Calculated properties

* interstitial O in amorphous InGaZnO4 of low density (4.75 g/cm³), at a site where it rests at charge 0 as a peroxide ion, with O bonded to Ga at 1.90 Å, Ga at 1.95 Å, and O bonded to Zn at 2.07 Å, In at 2.33 Å: HISS (remark: a learned potential made the glass; not checked against measurements, and a related check on crystals missed; a single hole may be bound too weakly; one site in one model) U_eff -0.23 eV
* interstitial O in amorphous In-Zn oxide (In:Zn = 1:1), at a site where it rests at charge 0 as a peroxide ion, with O bonded to Zn at 1.98 Å, Zn at 2.10 Å, In at 2.62 Å, and O bonded to Zn at 2.03 Å, In at 2.11 Å: HISS (remark: a learned potential made the glass; not checked against measurements, and a related check on crystals missed; a single hole may be bound too weakly; one site in one model) U_eff -1.62 eV
* oxygen interstitial (O_i) in a-In-Ga-Zn-O with In:Ga:Zn = 1:2:1, at a site where it rests at charge 0 as a peroxide ion, with O bonded to Zn at 2.00 Å, Zn at 2.03 Å, Zn at 2.14 Å, and O bonded to Ga at 2.03 Å: HSE06 (relaxed in HSE06) (remark: a learned potential made the glass; not checked against measurements, and a related check on crystals missed; one site in one model) U_eff -1.38 eV
* V_O defect in the interface region of a-Al₂O₃ on a-In₃GaZn₂O₈, distance to interface 1 = 2.0 Å, in a-Al₂O₃, nearest neighbors 2 × Al, 1 × In: r2SCAN (remark: one site in one model; a nearby site is lower; a lower state of another sort isn't counted; includes a wider rearrangement of the stack; not converged with the cell's size; a lower structure may be missing; the same calculation in HSE06 missed its lab check) effective Hubbard correlation energy U of the defect at charge +1 -0.78 eV
* H_i near the SiO₂/4H-SiC interface on the polar c-plane faces, 7.0 Å into the 4H-SiC from interface 2, the C face, (000-1), of 4H-SiC against SiO2, bonded to 1 C + 1 Si at charge +1, bonded to 4 Si at charge -1: r2SCAN (remark: one site in one model; the same calculation in HSE06 missed its lab check) effective Hubbard correlation energy U of the defect at charge 0 -1.28 eV
* In-site P near the Al₂O₃/InP(001) interface with indium-terminated InP, 0.9 Å into the InP from interface 1, the upper cation-terminated (001) face of InP against Al2O3, at a site bonded to 3 O + 2 P: HSE06 (remark: one site in one model; a charge may be bound only by the small cell; this method missed its lab check) effective Hubbard correlation energy U of the defect at charge -1 0.42 eV
* interstitial O₂ molecule in a-InGaZnO of composition In:Ga:Zn = 3:1:1, void-adjacent site whose q = 0 configuration is triplet O₂ bound end-on to In, O–In = 2.61 Å, distal O not metal-bound: DD-PBE0 (remark: a learned potential made the glass; not checked against measurements, and a related check on crystals missed; one site in one model) U_eff 0.53 eV
* oxygen interstitial (O_i) in a-In-Ga-Zn-O with In:Ga:Zn = 2:3:1, at a site where it rests at charge 0 as a peroxide ion, with O bonded to Ga at 2.06 Å, Ga at 2.24 Å, In at 2.28 Å, and O bonded to In at 2.19 Å, In at 2.45 Å: HSE06 (relaxed in HSE06) (remark: a learned potential made the glass; not checked against measurements, and a related check on crystals missed; one site in one model) U_eff -0.71 eV